DFT results

PBEsol run on ordered Cd0.5Zn0.5Se in Pmn21 finished: hole mass (harmonic mean over directions) = 0.184 m_e, shear modulus (Hill average) = 20.66 GPa, Young's modulus (Hill average) = 55.37 GPa, Poisson's ratio (Hill average) = 0.340, longitudinal speed of sound in a polycrystal = 3.920 km/s, transverse speed of sound in a polycrystal = 1.931 km/s
HISS run on RbFr4Br5 in Immm (remark: doubtful) finished: hole mass (harmonic mean over directions) = 1.691 m_e
r2SCAN run on Sr2SiO4 in Fddd (remark: doubtful) finished: hole mass (harmonic mean over directions) = 2.220 m_e
MS2 run on SnCu4Be2GeS8 in C2 finished: hole mass (harmonic mean over directions) = 0.574 m_e